First-principles data

InGaZnO4 (amorphous, quench rate = 270 K/ps), O atom (bonded to 1 Ga and 2 Zn at 1.78 to 1.93 Å), non-defective cell, melt-quench realization 1 / HSE06 on r2SCAN geometries (remark: such values missed their lab check; a learned potential made the glass) / quadrupole coupling C_Q of ¹⁷O: 5.49 MHz
amorphous In-Zn mixed oxide with a molar In-to-Zn ratio of 1:1, O atom (bonded to 2 In and 2 Zn at 1.95 to 2.48 Å), non-defective cell, melt-quench realization 3 / LAK on r2SCAN geometries (remark: such values missed their lab check; a learned potential made the glass) / quadrupole coupling C_Q of ¹⁷O: 5.23 MHz